r²SCAN run on Al in Fm-3m, cleavage through a sheet of Bi on Al sites in the (111) plane, 3.63 Bi per nm² or 1 per 4 primitive cells of the plane, neutral cell, cut between atomic planes 2.30 Å apart (remark: not checked against measurements; the guests' form in the crystal is probably only metastable) finished: change in the rigid work of separation per Bi atom (from the pure crystal's) = -1.12 eV, peak traction (in rigid separation) = 7.98 GPa, relative change in the peak traction (from the pure crystal's) = -41.4 %